Calculated properties

We ran DFT-r2SCAN on Y₅Fe₂Bi in I4/mcm and found that its Fe–Fe nearest-neighbor distance is 2.45 Å, its NN Y–Fe separation is 2.95 Å and its NN Y–Bi separation is 3.29 Å. When CsK₂PuCl₅ in Immm is calculated with r2SCAN+rVV10, the NN Pu–Cl separation is 2.70 Å, the NN K–Cl separation is 3.04 Å and the NN Cs–Cl separation is 3.78 Å. When LaY2HfN4 in P2/m is calculated with DFT-r2SCAN, the NN Hf–N separation is 2.29 Å, the NN Y–N separation is 2.39 Å and the NN La–N separation is 2.51 Å. When C₉H₁₆O₃ in P2₁ is calculated with r2SCAN+rVV10, the NN H–O separation is 0.98 Å, the NN C–H separation is 1.09 Å and the NN C–O separation is 1.22 Å. When Ti4CoNi in F-43m is calculated with DFT-r2SCAN, the NN Ti–Co separation is 2.42 Å and the NN Ti–Ni separation is 2.56 Å. When La₈RuIrPd₂ in P2/m is calculated with DFT-r2SCAN, the NN La–Ru separation is 2.84 Å, the NN La–Ir separation is 2.87 Å and the NN La–Pd separation is 2.90 Å. When Sc₆MgAl₂ in P4₂/mnm is calculated with DFT-r2SCAN, the NN Sc–Al separation is 3.03 Å and the NN Sc–Mg separation is 3.03 Å. We ran DFT-r2SCAN on MgPd8Sn2 in Immm and found that its NN Pd–Sn separation is 2.68 Å and its NN Mg–Pd separation is 2.74 Å. We ran DFT-r2SCAN on CsRb2PdF6 in P21/c and found that its NN Pd–F separation is 1.96 Å, its NN Rb–F separation is 2.77 Å and its NN Cs–F separation is 2.86 Å. When VPd₅ in Cmmm is calculated with DFT-r2SCAN, the NN V–Pd separation is 2.70 Å and the Pd–Pd nearest-neighbor distance is 2.71 Å. When Mn₁₉Ge₁₂ in C2 is calculated with DFT-r2SCAN, the NN Mn–Ge separation is 2.45 Å. When RhAu₂Zn in P4/mmm is calculated with DFT-r2SCAN, the Au–Au nearest-neighbor distance is 2.77 Å and the NN Rh–Zn separation is 2.77 Å. We ran r2SCAN+rVV10 on Ba₆Bi₃P in P2₁/c and found that its NN Ba–P separation is 3.14 Å and its NN Ba–Bi separation is 3.41 Å. We ran DFT-r2SCAN on ordered Ba₀.₂₅Sr₀.₇₅Ag in Pm and found that its Ag–Ag nearest-neighbor distance is 2.88 Å, its NN Sr–Ag separation is 3.30 Å and its NN Ba–Ag separation is 3.43 Å. When Sr3Au4Si4 in Immm is calculated with DFT-r2SCAN, the Si–Si nearest-neighbor distance is 2.37 Å, the NN Au–Si separation is 2.48 Å and the NN Sr–Au separation is 3.29 Å. When Ba5Y8Zn4O21 in I4/m is calculated with DFT-r2SCAN, the NN Zn–O separation is 1.97 Å, the NN Y–O separation is 2.28 Å and the NN Ba–O separation is 2.65 Å. We ran r2SCAN+U on KV₃F₉ in Amm2 and found that its NN V–F separation is 1.95 Å and its NN K–F separation is 2.76 Å. We ran DFT-r2SCAN on SrNi₆Sn₆ in Immm and found that its NN Ni–Sn separation is 2.64 Å, its Sn–Sn nearest-neighbor distance is 2.80 Å and its NN Sr–Sn separation is 2.94 Å. We ran DFT-r2SCAN on ScPt₂Au in P4/mmm and found that its NN Pt–Au separation is 2.83 Å and its NN Sc–Pt separation is 2.83 Å. When MnGeO in Pmn2₁ is calculated with DFT-r2SCAN, the NN Ge–O separation is 1.93 Å and the NN Mn–O separation is 2.08 Å. We ran DFT-r2SCAN on V₄Ga₂CN in P3̄m1 and found that its NN V–N separation is 1.99 Å, its NN V–C separation is 2.01 Å and its NN V–Ga separation is 2.68 Å. We ran r2SCAN+rVV10 on C₁₅H₁₈Cl₂S₂ in C2/c and found that its NN C–H separation is 1.09 Å, its C–C nearest-neighbor distance is 1.37 Å, its NN C–S separation is 1.72 Å and its NN C–Cl separation is 1.85 Å. When CuAg₇ in P4/mmm is calculated with DFT-r2SCAN, the NN Cu–Ag separation is 2.69 Å and the Ag–Ag nearest-neighbor distance is 2.88 Å. We ran r2SCAN+rVV10 on Cs₂PtAs in Amm2 and found that its NN Pt–As separation is 2.37 Å, its NN Cs–Pt separation is 3.47 Å and its NN Cs–As separation is 3.58 Å. We ran DFT-r2SCAN on Ba2NpRuO6 in Fm-3m and found that its NN Ru–O separation is 2.06 Å, its NN Np–O separation is 2.10 Å and its NN Ba–O separation is 2.94 Å. When Sr₂CrNpO₆ in I4/m is calculated with r2SCAN+U, the NN Cr–O separation is 1.99 Å, the NN Np–O separation is 2.10 Å and the NN Sr–O separation is 2.62 Å. When NaCr₅S₈ in Cm is calculated with DFT-r2SCAN, the NN Cr–S separation is 2.34 Å and the NN Na–S separation is 3.01 Å. When LaYFe₂Si₄ in Pm is calculated with DFT-r2SCAN, the NN Fe–Si separation is 2.27 Å, the NN Y–Si separation is 2.93 Å and the NN La–Si separation is 3.02 Å. When CuPd₂PtO₆ in Cmmm is calculated with r2SCAN+U, the NN Pt–O separation is 1.94 Å, the NN Pd–O separation is 1.99 Å and the NN Cu–O separation is 2.11 Å. We ran DFT-r2SCAN on Ca₄Cu in C2/m and found that its Cu–Cu nearest-neighbor distance is 2.48 Å and its NN Ca–Cu separation is 3.01 Å. When Cs₂Cu₂HgCl₆ in C2/m is calculated with r2SCAN+rVV10, the NN Cu–Cl separation is 2.21 Å, the NN Hg–Cl separation is 2.66 Å and the NN Cs–Cl separation is 3.53 Å. When LaInSn6 in P4/mmm is calculated with DFT-r2SCAN, the NN In–Sn separation is 3.35 Å, the NN La–Sn separation is 3.35 Å and the Sn–Sn nearest-neighbor distance is 3.35 Å.